Calculated properties

formula; case; functional; remark; result
Ge(111), with one H on each top Ge atom; etch step (*Ge)SiCl3 → *GeCl + SiCl2(g) (SiCl2 leaving), 1.25 nm² cell; rev-vdW-DF2//r2SCAN+rVV10; "r2SCAN+rVV10 missed its lab check on barriers; the products lie above the transition state; the saddle covers only part of the step"; "activation barrier 1.69 eV; overall barrier (largest rise from any state to a later one, desorption included) 2.01 eV"
α-cristobalite SiO2(101) with 4.9 single silanols per nm²; "reaction Zr-O-H* + Zr(NMe2)4 → Zr-O-Zr(NMe2)3* + HNMe2 (next cycle's ligand exchange; following O-H* + ZrCl4 → O-ZrCl3* + HCl and then O-ZrCl3* + H2O → O-ZrCl2(OH)* + HCl and then O-ZrCl2(OH)* + H2O → O-ZrCl(OH)2* + HCl and then O-ZrCl(OH)2* + H2O → O-Zr(OH)3* + HCl; the grafted Zr is bonded to one O and one OH of the surface), 1.63 nm² cell"; r2SCAN+rVV10; this method missed its lab check on barriers; "activation barrier (from the adsorbed state) 0.14 eV; transition-state energy (relative to the separated reactants) -2.02 eV; reverse barrier (from the adsorbed products) 1.01 eV; overall barrier (largest rise from any state to a later one, desorption included) 1.39 eV"